| Formula | Space group | Functional | Result |
|---|---|---|---|
| orthorhombic CsSmCdSe3 (cesium samarium cadmium selenide) | Cmcm | r2SCAN+rVV10 | electron density of states mass 0.95 m_e; effective density of conduction states at 300 K 2.3e+19 per cm³; distance to the next conduction band 0.14 eV; hole mass 0.86 m_e; hole density of states mass 1.3 m_e; effective density of valence states at 300 K 3.5e+19 per cm³ |
| tetragonal BaZn4 intermetallic | I4/mmm | r²SCAN | colour CIELAB (L*) 85; colour CIELAB (a*) -4; colour CIELAB (b*) 5; colour CIELAB (C*) 6 |
| tetragonal Pd5Ag4Au intermetallic | P4/mmm | r²SCAN | mean Bader charge (Pd) -0.09 e; mean Bader charge (Ag) 0.13 e; mean Bader charge (Au) -0.07 e |
| cubic MgIrBi intermetallic | F-43m | r²SCAN | shear modulus 31.9 GPa; Young's modulus 85.9 GPa; Poisson ratio 0.35; density 10.8 g/cm³; hydrostatic bulk modulus 93.5 GPa; universal anisotropy index 0.01 |